Crystal, System, Theory, Remark, ¹⁷O quadrupolar coupling constant C_Q [MHz]
underdense amorphous InGaZnO4 of density 5.24 g/cm³, "O atom (bonded to 1 In, 1 Ga and 1 Zn at 1.89 to 2.00 Å), defect-free, melt-quenched sample 8", r2SCAN with semicore states, such values missed their lab check; a learned potential made the glass, 5.11